Calculated properties

According to HSE06 hybrid DFT, Ag2MgGeS4 [Aem2] has a calculated band gap of 1.91 eV.

According to rev-vdW-DF2, CuSb4AlTe8 [C2/m] (uniaxial [010] strain of -2%) has a calculated band gap of 0.00 eV.

At the r2SCAN meta-GGA level, NiSi2 (nickel disilicide) [I4/mcm] shows a calculated band gap of 0.00 eV.

According to GGA-PBE, a 2D slab of BiSbTe3 (biaxially strained in plane by +1%) has a calculated band gap of 0.71 eV.

At the rev-vdW-DF2 level, SnGe4SeTe4 [R3m] shows a calculated band gap of 0.54 eV.

According to GGA-PBE, Pd3GaBiS2 [R-3m] (-3% biaxial strain in the (10-10) plane) has a calculated band gap of 0.00 eV.

At the DFT-LDA level, LaBiAl2O6 [I-42m] (-0.75% uniaxial strain along [100]) shows a calculated band gap of 2.27 eV.

At the AM05 level, Mn6ZnGeC2 [P4/mmm] (uniaxial [001] strain of +1.5%) shows a calculated band gap of 0.00 eV.